First-principles data

r²SCAN+U shifted to the HSE06 gap run on RbCeIn2Br6 (space group R3) finished: n⊥c (λ = 589 nm) = 1.84, refractive index for 589 nm light polarised parallel to the c-axis = 1.82
r²SCAN shifted to the HSE06 gap run on monoclinic sodium yttrium manganese sulfide (Na₃Y₂MnS₆) (space group C2/m) finished: b-axis refractive index at 589 nm = 2.37, refractive index (589 nm, nearly ⊥ ab plane) = 2.36, 589 nm refractive index along an indicatrix axis inclined at 4° to a = 2.76
r²SCAN+rVV10 shifted to the HSE06 gap run on monoclinic CuSiF₆·4H₂O (space group P2₁/c) finished: 589 nm refractive index along an indicatrix axis inclined at 41° to a = 1.39, b-axis refractive index at 589 nm = 1.44, RI at 589 nm (25° from the c axis) = 1.45
r²SCAN+U shifted to the HSE06 gap run on orthorhombic CeSrO₂I (space group Cmcm) finished: RI at 589 nm (along a) = 2.00, b-axis refractive index at 589 nm = 1.93, refractive index for 589 nm light polarised parallel to the c-axis = 2.02
r²SCAN shifted to the HSE06 gap+SOC run on monoclinic thallium calcium chloride (Tl₂Ca₃Cl₈) (space group C2/m) finished: RI at 589 nm (9° from the c axis) = 1.77, b-axis refractive index at 589 nm = 1.77, 589 nm index of refraction with vibration direction approximately normal to (100) = 1.79
r²SCAN shifted to the HSE06 gap run on trippkeite CuAs₂O₄ finished: n⊥c (λ = 589 nm) = 1.89, refractive index for 589 nm light polarised parallel to the c-axis = 2.00 [experiment: refractive index 1.9 (trippkeite, at 589 nm, in the basal plane), refractive index 2.12 (trippkeite, at 589 nm, along c)]
r²SCAN shifted to the HSE06 gap run on RbPuF5 (space group C2/c) finished: RI at 589 nm (9° from the c axis) = 1.38, b-axis refractive index at 589 nm = 1.41, 589 nm index of refraction with vibration direction approximately normal to (100) = 1.43
r²SCAN shifted to the HSE06 gap run on orthorhombic sodium silver chloride (Na₄AgCl₅) (space group Immm) finished: RI at 589 nm (along a) = 1.68, b-axis refractive index at 589 nm = 1.70, refractive index for 589 nm light polarised parallel to the c-axis = 1.68
r²SCAN+rVV10 shifted to the HSE06 gap run on monoclinic rubidium thallium uranium bromide (RbTl₂UBr₈) (space group P2/m) finished: refractive index (589 nm, nearly ⊥ ab plane) = 2.00, 589 nm refractive index along an indicatrix axis inclined at 4° to a = 2.07, b-axis refractive index at 589 nm = 2.18
r²SCAN+rVV10 shifted to the HSE06 gap run on orthorhombic calcium yttrium selenide (CaY₂Se₄) (space group Pnma) finished: RI at 589 nm (along a) = 2.72, b-axis refractive index at 589 nm = 2.75, refractive index for 589 nm light polarised parallel to the c-axis = 2.65
r²SCAN+rVV10 shifted to the HSE06 gap run on monoclinic rubidium indium sulfide (RbInS₂) (space group C2/c) finished: refractive index n for 589 nm light polarised normal to (001) = 2.14, b-axis refractive index at 589 nm = 2.15, RI at 589 nm (along a) = 2.15
r²SCAN+rVV10 shifted to the HSE06 gap run on C12H8AgF3N2O4S (space group P-1) finished: RI at 589 nm (40° from the c axis) = 1.61, 589 nm refractive index along an indicatrix axis inclined at 52° to a = 1.80, refractive index at 589 nm in a direction 48° from the b axis = 1.87
r²SCAN shifted to the HSE06 gap run on orthorhombic Ca₂CO₃F₂ (space group Pbcn) finished: RI at 589 nm (along a) = 1.63, b-axis refractive index at 589 nm = 1.65, refractive index for 589 nm light polarised parallel to the c-axis = 1.55 [experiment: refractive index 1.525 (brenkite, at 589 nm, least principal value), refractive index 1.593 (brenkite, at 589 nm, greatest principal value)]
r²SCAN shifted to the HSE06 gap run on orthorhombic Cs₂C₃HO₃N₃·2H₂O (space group Imm2) finished: RI at 589 nm (along a) = 1.49, b-axis refractive index at 589 nm = 1.67, refractive index for 589 nm light polarised parallel to the c-axis = 1.70
r²SCAN shifted to the HSE06 gap run on monoclinic KS₂AtO₈ (space group C2/m) finished: 589 nm index of refraction with vibration direction approximately normal to (100) = 1.56, b-axis refractive index at 589 nm = 1.85, RI at 589 nm (6° from the c axis) = 1.90
r²SCAN+rVV10 shifted to the HSE06 gap run on C22H28I2N4Ni (space group P-1) finished: refractive index at 589 nm in a direction 34° from the b axis = 1.69, 589 nm refractive index along an indicatrix axis inclined at 52° to a = 1.78, RI at 589 nm (35° from the c axis) = 1.88